First-principles data

r2SCAN+rVV10 predicts that Hf(NEtMe)4 adsorbed on bare Al(111) (adsorbed as the whole molecule, 0.69 per square nanometre) has a shortest Hf-Al bond length between adsorbate and surface of 3.23 Å, a shortest N-Al bond length between adsorbate and surface of 1.98 Å, a largest Hf-N bond length change upon adsorption of 0.327 Å, a largest C-N bond length change upon adsorption of 0.041 Å and a largest C-H bond length change upon adsorption of -0.011 Å.